Computed values

## Rb (Im-3m)
HSE06+D3 results
B0: 3 GPa
expt.: bulk modulus = 2.5 GPa (bcc)

## PtPdCoFe (I-4m2)
r²SCAN + SOC results
mL(Pd) with spins along the a direction: 0.015 μB
mL(Pt) with spins along the a direction: 0.104 μB